First-principles data

formula & case & theory & remark & peak cross-section of the O K-edge absorption (1st of 2 peaks) [Mb] & peak cross-section of the O K-edge absorption (2nd of 2 peaks) [Mb] \\
\hline
InGaZnO$_4$ in a low-density amorphous state at 5.53 g/cm³ & O atom (neighbours Ga at 1.91 Å (which has 4 O), Zn at 1.98 Å (4 O), Zn at 2.06 Å (4 O), In at 2.27 Å (5 O); 2.33 Å from the defect) at an O vacancy (charge +2; the missing O was bonded to 1 Ga and 2 Zn; nearest metals Zn at 2.2 Å, Ga at 2.3 Å, Zn at 2.5 Å, Zn at 3.1 Å and Ga at 3.7 Å), 1 eV broadening applied, energy calibrant: measured ZnO peak & r2SCAN with a full core hole & not checked against measurements; a learned potential made the glass & 1.48 & 0.37 \\